DFT results

orthorhombic SrInAlTe₂Se₂ (No. 30) / HSE06 (remark: doubtful: it includes the strain energy of another functional's geometry) / energy of mixing from SrInAlTe4 and SrInAlSe4 in the P4/nbm structure: 19.23 meV/atom